Calculated properties

formula & system & functional & remark & transition-state energy relative to the gas-phase molecule and pristine glass [eV] \\
\hline
amorphous TiO2 & reaction Ti-O + H2S → Ti-SH + H-O of one molecule with one Ti-O bond, at one 2.08 Å bond picked for a low transition state and for a low product, with the attacked Ti bonded to 5 O, and the leaving O to 2 Ti at an angle of 143° to the bond & rev-vdW-DF2 on r²SCAN+rVV10 geometries & barely checked against measurements; a learned potential made the glass; other bonds change too; probably about 0.2 eV too low, to judge by coupled cluster on molecules; the search is unsure in glasses with a metal; the attacked bond doesn't fully break; includes a lasting rearrangement of the glass & 0.85 \\
GeSe$_2$ (amorphous) & reaction Se-Se + H2S → Se-SH + H-Se of one molecule with one Se-Se bond, at one 2.34 Å bond picked for a low transition state and for a low product, with the attacked Se bonded to 1 Se and 1 Ge, and the leaving Se to 1 Se and 1 Ge at an angle of 101° to the bond & PBE0-D3(BJ) on r²SCAN+rVV10 geometries & barely checked against measurements; a learned potential made the glass; other bonds change too; probably about 0.2 eV too low, to judge by coupled cluster on molecules; a higher saddle may lie on the way; counted from a lower form of the glass & 0.73 \\